DFT results

DFT-r2SCAN predicts that tetragonal Ba2YNbO6 (#87) has an electron effective mass for density of states calculations of 4.3 m0, an effective conduction band density of states (300 K) of 2.2e+20 cm⁻³, an energy separation to the next conduction band of 0.00 eV, a hole effective mass of 2.6 m0, a density of states effective mass of holes of 10 m0 and an effective density of states in the valence band at 300 K of 8e+20 cm⁻³.